Within DFT (PBEsol), a 2D sheet of BiSb2GaSe6 is found to have an ionization potential (IP) of 5.3 eV. Within r2SCAN+D3(BJ), 1T-platinum diselenide is found to have a unit cell dimension a of 3.734 Å, a cell parameter along the c axis of 5.189 Å, a theoretical density of 9.356 g cm⁻³, a nearest-neighbor distance averaged over all atoms of 2.514 Å and an average nearest-neighbor distance around Se (CN = 3) of 2.514 Å. Experimentally, it has a = 3.728, c = 5.081 Å (Cd(OH)2 type, 293 K, X-ray powder diffraction) and a density of 9.53 g/cm³. Within hybrid DFT (HSE06), As incorporated on the Se sublattice in ordered Mg0.5Cd0.25Hg0.25Se (space group I-42m, #121) (site fraction 1/16) (remark: doubtful: it includes the strain energy of another functional's geometry) is found to have a substitution energy of 2.6 eV. Within MACE-MPA-0 (machine-learned potential), ordered Mg0.5Zn0.5O(1 0 0) surface (space group Pna2_1, #33) (5.7 Å thick) is found to have a surface formation energy of 1.0 J m-2. Within DFT-LDA, a (100) film of NiAgZn4 (about 13 Å thick ({001} on the underlying tetragonal axes)) is found to have a computed E_gap of 0.0 eV. Zn incorporated on the Ga sublattice (site 1 of 2) in ordered Ga0.4Al0.6P0.6Sb0.4 (space group Cm, #8) (site fraction 1/6) was studied in PBEsol+D3(BJ) (remark: doubtful: it includes the strain energy of another functional's geometry), where its substitution energy equals 0.5 eV. A neutral Ga vacancy (site 2 of 3) in InGa2P3 (space group P2) (24-atom cell) was studied in hybrid DFT (HSE06), where its computed widest gap in the density of states around E_F equals 1.469 eV. A neutral vacant O site (next to 1 Cd, 1 Mg and 2 Sn) in ordered Mg1.5Cd0.5SnO4 (space group C2/m, #12) (28-atom supercell, elemental reference states) was studied in DFT (PBEsol), where its energy of formation equals 4.3 eV.